First-principles data

[HSE06+SOC] shandite-type Co3InSnS2: Seebeck coefficient S of the undoped material at 600 K = 362 μV K⁻¹, Seebeck coefficient S of the undoped material at 900 K = 248 μV K⁻¹
[r2SCAN+rVV10] KLaTe2 in R-3m: one-dimensional rms displacement of K atoms at 298 K = 0.144 angstrom, one-dimensional rms displacement of La atoms at 298 K = 0.109 angstrom, one-dimensional rms displacement of Te atoms at 298 K = 0.114 angstrom
[r2SCAN+SOC] LiP in P2_1/c, mobile holes (h⁺) (remark: The undoped crystal's own electrons and holes change the coefficient by 10 μV/K or more up to 10¹⁸ per cm³ at 900 K, and the second set's often at heavier doping and lower temperature too. Those values hang on the gap, and on giving electrons and holes the same relaxation time. r2SCAN usually makes a gap too narrow. HSE06 gives these bands a gap of 1.49 eV): S (600 K, doping 1e+18 cm⁻³) = 647 μV K⁻¹, S (600 K, doping 1e+19 cm⁻³) = 449 μV K⁻¹, S (600 K, doping 1e+20 cm⁻³) = 257 μV K⁻¹, S (600 K, doping 1e+21 cm⁻³) = 97 μV K⁻¹
[r2SCAN meta-GGA] TaPd in P4/nmm: one-dimensional rms displacement of Ta atoms at 0 K = 0.028 angstrom, one-dimensional rms displacement of Pd atoms at 0 K = 0.035 angstrom
[r2SCAN+rVV10] TlTbSe2 in R-3m, at 600 K: κL ∥ a (within one 100 nm grain) = 0.72 W/m-K, lattice thermal conductivity along the b axis within a single 100 nm grain = 0.72 W/m-K, κL ∥ c (within one 100 nm grain) = 0.47 W/m-K
[HSE06+SOC] Zn2InPN4 in Pmn21, holes: S (600 K, doping 1e+18 cm⁻³) = 679 μV K⁻¹, S (600 K, doping 1e+19 cm⁻³) = 481 μV K⁻¹, S (600 K, doping 1e+20 cm⁻³) = 285 μV K⁻¹, S (600 K, doping 1e+21 cm⁻³) = 105 μV K⁻¹
[HSE06+SOC] BaSrAuP in F-43m: undoped electrical conductivity over relaxation time at 600 K = 0.0035 ×10¹⁸ per Ω m s, undoped electrical conductivity over relaxation time at 900 K = 0.12 ×10¹⁸ per Ω m s
[r2SCAN+U] alpha-Ni2SiO4, at 300 K: κph = 12 W/m-K, κL (isotopically pure) = 13 W/m-K, phonon thermal conductivity for a grain size of 100 nm = 7.1 W/m-K, thermal diffusivity due to phonons = 4.3 mm²/s, volumetric heat capacity at constant volume = 2.86 MJ/(m³ K), heat-capacity-weighted anharmonic phonon linewidth as a percentage of frequency = 1.3
[r2SCAN+U] LaNiF5 in C2/c (remark: without LO-TO splitting): top zone-centre optical mode = 524 cm-1
[r2SCAN+SOC] Sr2CuInO3S in P4/nmm (remark: The undoped crystal's own electrons and holes change the coefficient by 10 μV/K or more up to 10¹⁸ per cm³ at 900 K, and the second set's often at heavier doping and lower temperature too. Those values hang on the gap, and on giving electrons and holes the same relaxation time. r2SCAN usually makes a gap too narrow. HSE06 gives these bands a gap of 2.00 eV): undoped electrical conductivity over relaxation time at 600 K = 6.7e-05 ×10¹⁸ per Ω m s, undoped electrical conductivity over relaxation time at 900 K = 0.0051 ×10¹⁸ per Ω m s
[r2SCAN meta-GGA] arsenopyrite FeAsS: rms displacement u_rms of Fe along [100] at T = 298 K = 0.050 angstrom, RMS atomic displacement (Fe, b axis, 298 K) = 0.050 angstrom, √⟨u_c²⟩ of Fe at 298 K = 0.050 angstrom, rms displacement u_rms of As along [100] at T = 298 K = 0.058 angstrom, RMS atomic displacement (As, b axis, 298 K) = 0.056 angstrom, √⟨u_c²⟩ of As at 298 K = 0.059 angstrom
[r2SCAN meta-GGA] InSe2O5F in C222_1: one-dimensional rms displacement of In atoms at 298 K = 0.094 angstrom, one-dimensional rms displacement of Se atoms at 298 K = 0.099 angstrom, one-dimensional rms displacement of O atoms at 298 K = 0.128 angstrom, one-dimensional rms displacement of F atoms at 298 K = 0.130 angstrom
[r2SCAN meta-GGA] CaTe3O8 in C2/c: static dielectric constant κ = 19.5
[r2SCAN+U] CaNi2F6 in P-31m: average phonon frequency of the Ca atoms = 227 cm-1, average phonon frequency of the Ni atoms = 238 cm-1, average phonon frequency of the F atoms = 296 cm-1
[r2SCAN+SOC] Sr2CuGaO3S in P4/nmm, mobile holes (h⁺) (remark: The undoped crystal's own electrons and holes change the coefficient by 10 μV/K or more up to 10¹⁸ per cm³ at 900 K, and the second set's often at heavier doping and lower temperature too. Those values hang on the gap, and on giving electrons and holes the same relaxation time. r2SCAN usually makes a gap too narrow. HSE06 gives these bands a gap of 2.05 eV): S (300 K, doping 1e+18 cm⁻³) = 606 μV K⁻¹, S (300 K, doping 1e+19 cm⁻³) = 408 μV K⁻¹, S (300 K, doping 1e+20 cm⁻³) = 212 μV K⁻¹, S (300 K, doping 1e+21 cm⁻³) = 42 μV K⁻¹
[r2SCAN+rVV10] SrCaZnSb2 in Cmc21 (remark: without LO-TO splitting): top zone-centre optical mode = 243 cm-1